DFT results

When a free-standing 1.78 nm thick (110) film of Mo in Im-3m (8 atomic layers, with 7.1 N atoms/nm² adsorbed in an ordered layer on the top face, 300 K, current along [001]) is calculated with PBEsol on rescaled r²SCAN geometries (remark: not checked against measurements), the ballistic conductance per unit width for a Fermi level shift of -0.2 eV is 22.3 G₀/nm, the ballistic conductance per unit width for a Fermi level shift of -0.1 eV is 21.7 G₀/nm, the ballistic conductance per unit width for a Fermi level shift of +0.1 eV is 20.4 G₀/nm and the ballistic conductance per unit width for a Fermi level shift of +0.2 eV is 22.2 G₀/nm.
When a free-standing 4.98 nm thick (111) film of Ag in Fm-3m (21 atomic layers, 300 K, current along [10-1]) is calculated with PBEsol on rescaled r²SCAN geometries (remark: not checked against measurements), the Sharvin conductance per unit width is 57.7 G₀/nm, the specific ballistic conductance G<sub>b</sub>/A is 0.910 ×10¹⁵ S/m², the ballistic conductance per unit area relative to bulk is 0.983 and the conductivity relative to bulk at the same constant relaxation time is 0.937.
We ran PBEsol on rescaled r²SCAN geometries on a suspended (111)-oriented film, 0.71 nm in thickness, of scandium trialuminide (Al<sub>3</sub>Sc) in Pm-3m, no. 221 (conduction along [1-21] at 300 K, 3 atomic planes thick) (remark: not checked against measurements) and found that its Sharvin conductance per unit width is 3.03 G₀/nm, its specific ballistic conductance G<sub>b</sub>/A is 0.332 ×10¹⁵ S/m², its ballistic conductance per unit area relative to bulk is 0.587 and its conductivity relative to bulk at the same constant relaxation time is 0.269.
When a free-standing 1.78 nm thick (111) film of Ir in Fm-3m (8 atomic layers, 300 K, current along [1-21]) is calculated with RPBE on rescaled r²SCAN geometries (remark: not checked against measurements), the ballistic conductance per unit width for a Fermi level shift of -0.2 eV is 41.2 G₀/nm, the ballistic conductance per unit width for a Fermi level shift of -0.1 eV is 39.7 G₀/nm, the ballistic conductance per unit width for a Fermi level shift of +0.1 eV is 36.7 G₀/nm and the ballistic conductance per unit width for a Fermi level shift of +0.2 eV is 36.4 G₀/nm.
When a suspended (111)-oriented film, 1.74 nm in thickness, of cobalt disilicide (CoSi<sub>2</sub>) in Fm-3m, no. 225 (17 atomic planes thick, silicon outermost on each side, initially 1.53 Å from the silicon plane beneath, conduction along [10-1] at 300 K) is calculated with PBEsol on rescaled r²SCAN geometries (remark: not checked against measurements), the ballistic conductance per unit width for a Fermi level shift of -0.2 eV is 17.9 G₀/nm, the ballistic conductance per unit width for a Fermi level shift of -0.1 eV is 16.6 G₀/nm, the ballistic conductance per unit width for a Fermi level shift of +0.1 eV is 16.1 G₀/nm and the ballistic conductance per unit width for a Fermi level shift of +0.2 eV is 15.2 G₀/nm.
When a suspended (100)-oriented film, 0.72 nm in thickness, of copper (Cu) in Fm-3m, no. 225 (slab of 4 atomic layers, ordered N adlayer (7.8 atoms/nm²) on the top surface, 300 K, transport along [001]) is calculated with PBEsol on rescaled r²SCAN geometries (remark: not checked against measurements), the ballistic conductance per unit width for a Fermi level shift of -0.2 eV is 5.90 G₀/nm, the ballistic conductance per unit width for a Fermi level shift of -0.1 eV is 5.44 G₀/nm, the ballistic conductance per unit width for a Fermi level shift of +0.1 eV is 5.12 G₀/nm and the ballistic conductance per unit width for a Fermi level shift of +0.2 eV is 5.23 G₀/nm.
We ran RPBE on rescaled r²SCAN geometries on a suspended (100)-oriented film, 0.45 nm in thickness, of Ir-Al compound IrAl in Pm-3m, no. 221 (3 atomic layers, Al-terminated on both sides, T = 300 K, transport along [011]) (remark: not checked against measurements) and found that its Sharvin conductance per unit width is 5.69 G₀/nm, its specific ballistic conductance G<sub>b</sub>/A is 0.970 ×10¹⁵ S/m², its ballistic conductance per unit area relative to bulk is 3.02 and its conductivity relative to bulk at the same constant relaxation time is 1.97.
When a free-standing 0.78 nm thick (111) film of RuAl in Pm-3m (9 atomic layers, both faces Al-terminated, 300 K, current along [10-1]) is calculated with RPBE on rescaled r²SCAN geometries (remark: not checked against measurements), the Sharvin conductance per unit width is 5.12 G₀/nm, the specific ballistic conductance G<sub>b</sub>/A is 0.505 ×10¹⁵ S/m², the ballistic conductance per unit area relative to bulk is 0.381 and the conductivity relative to bulk at the same constant relaxation time is 0.195.
We ran DFT-r2SCAN on a suspended (100)-oriented film, 0.95 nm in thickness, of elemental rhodium (Rh) in Fm-3m, no. 225 (conduction along [011] at 300 K, 5 atomic planes thick) (remark: not checked against measurements) and found that its ballistic conductance per unit width for a Fermi level shift of -0.2 eV is 23.0 G₀/nm, its ballistic conductance per unit width for a Fermi level shift of -0.1 eV is 21.9 G₀/nm, its ballistic conductance per unit width for a Fermi level shift of +0.1 eV is 22.9 G₀/nm and its ballistic conductance per unit width for a Fermi level shift of +0.2 eV is 23.0 G₀/nm.
When a suspended (111)-oriented film, 1.15 nm in thickness, of elemental tantalum (Ta) in Im-3m, no. 229 (conduction along [1-21] at 300 K, 12 atomic planes thick) is calculated with RPBE on rescaled r²SCAN geometries (remark: not checked against measurements; functionals differ widely on its moments), the ballistic conductance per unit width for a Fermi level shift of -0.2 eV is 10.8 G₀/nm, the ballistic conductance per unit width for a Fermi level shift of -0.1 eV is 9.17 G₀/nm, the ballistic conductance per unit width for a Fermi level shift of +0.1 eV is 7.55 G₀/nm and the ballistic conductance per unit width for a Fermi level shift of +0.2 eV is 7.29 G₀/nm.
When a suspended (10-10)-oriented film, 1.17 nm in thickness, of elemental ruthenium (Ru) in P6<sub>3</sub>/mmc, no. 194 (10 atomic planes, top and bottom Ru-terminated and truncated 0.78 Å above the next plane, [1-210] transport at 300 K) is calculated with PBEsol on rescaled r²SCAN geometries (remark: not checked against measurements; functionals differ widely on its moments), the ballistic conductance per unit width for a Fermi level shift of -0.2 eV is 19.4 G₀/nm, the ballistic conductance per unit width for a Fermi level shift of -0.1 eV is 20.4 G₀/nm, the ballistic conductance per unit width for a Fermi level shift of +0.1 eV is 20.6 G₀/nm and the ballistic conductance per unit width for a Fermi level shift of +0.2 eV is 20.8 G₀/nm.
We ran PBEsol + non-self-consistent spin-orbit coupling on a suspended (100)-oriented film, 1.18 nm in thickness, of platinum (Pt) in Fm-3m, no. 225 (conduction along [011] at 300 K, 6 atomic planes thick) (remark: not checked against measurements) and found that its Sharvin conductance per unit width is 19.9 G₀/nm, its specific ballistic conductance G<sub>b</sub>/A is 1.31 ×10¹⁵ S/m², its ballistic conductance per unit area relative to bulk is 0.745 and its conductivity relative to bulk at the same constant relaxation time is 0.539.